Computed values

Crystal  Space group  System  Theory  Remark  Result
cubic scandium oxide  Ia-3, #206  Co-on-Sc substitution, lattice site of multiplicity 8 and Wyckoff letter a, bonded to 6 O, bond lengths averaging 2.12 Å  DD-RSH-CAM  -  minimum Co–O interatomic distance in charge state 0 2.04 Å; off-center distance of the Co dopant, charge state 0 0.00 Å; minimum Co–O interatomic distance in charge state -1 2.17 Å; off-center distance of the Co dopant, charge state -1 0.00 Å
first saddle point along the Si–N bond-breaking path for SiF3-NHCH3 (SiCN cluster model) + H2O in the aqueous phase  -  3 further explicit waters, in pure water, associative path; at this point: Si-O forms  ωB97M-V/SMD//B3LYP-D4  -  Si–N(leaving group) Wiberg bond index 0.88; IAO charge on the central Si atom 2.06 e; leaving-nitrogen IAO charge -0.90 e; forming-bond Si–O Wiberg index 0.03
Zn/Ti co-substituted Al0.67Sc0.33N in the layered hexagonal phase, kept flat, with cation-site fractions of 8.33% and 8.33%, respectively  -  stress-free, Al24Sc16Ti4Zn4N48 SQS supercell, one configuration  DFT (r2SCAN)  not checked against measurements  relative energy (wurtzite phase = 0) 53.5 meV per formula unit
*CF3CHO → *CF3CO + *H on Ir(111) predosed with nitrogen to 3.9 atoms nm⁻²  -  periodic surface cell of 1.03 square nanometres  harmonic transition-state theory on r2SCAN+rVV10//rev-vdW-DF2  the same calculation in rev-vdW-DF2 missed its lab check on clean surfaces' barriers; any barrier to entering the layer is left out  log10 of the reactive uptake coefficient at 300 °C, excluding site blocking by the layer 0.0